* initially bare (110)-oriented InP after a surface uptake of 4.1 × 10¹⁴ HF/cm², 1.47 nm² cell: r2SCAN+rVV10 (remark: a rebuilt layer, which a real surface needn't reach; from a provisional projection) initial mean ICOHP of intact In–P backbonds, surface In later bonded to 1 added F -4.89 eV, mean ICOHP per intact In–P back bond in the modified surface, surface In carrying 1 added F -4.52 eV